First-principles data

Calculations on SiF4 adsorbed on bare α-quartz SiO2(0001), closed by siloxane bridges (coverage 0.70 per nm², intact) with r2SCAN+rVV10 yield a closest-contact distance between adsorbate Si and surface O atoms not bonded to each other of 3.04 Å and a largest Δd(Si-F) on adsorption of 0.003 Å.